Simulation summary

formula	functional	remark	result
Pnna SnWO4(010) on Fm-3m Rb2O(111)	r2SCAN+rVV10 with HSE06 band edges	-	valence offset (film less substrate) -0.25 eV; conduction offset (film less substrate) -1.26 eV
P4/nmm Bi2OS2(001) on Fm-3m NaF(100)	r2SCAN+rVV10 with HSE06 band edges	-	valence offset (film less substrate) 3.02 eV; conduction offset (film less substrate) -5.15 eV
Bi2OS2 (001)/SrTiN2 (001) interface	r2SCAN+rVV10 with HSE06 band edges	-	valence offset (film less substrate) -0.45 eV; conduction offset (film less substrate) -1.70 eV
BAs (110)/BaMg2Bi2 (0001) interface	r2SCAN+rVV10 with HSE06 band edges	this method missed its lab check	valence offset (film less substrate) -0.61 eV
Fddd BaAu2P4(001) on F-43m ScAuSn(110)	r2SCAN+rVV10 with HSE06 band edges	-	valence offset (film less substrate) -0.49 eV; conduction offset (film less substrate) 0.11 eV
P63mc BeO(10-10) on P4/nmm BiOF(001)	r2SCAN+rVV10 with HSE06 band edges	this method missed its lab check	valence offset (film less substrate) 0.28 eV; conduction offset (film less substrate) 5.78 eV
rhombohedral BaTiO3 (11-20)/CuScO2 (11-22) interface	r2SCAN+rVV10 with HSE06 band edges	-	valence offset (film less substrate) -2.39 eV; conduction offset (film less substrate) -2.38 eV
TiO2 (110) (P42/mnm)/CuInO2 (01-12) interface	r2SCAN+rVV10 with HSE06 band edges	-	valence offset (film less substrate) -2.02 eV; conduction offset (film less substrate) -0.33 eV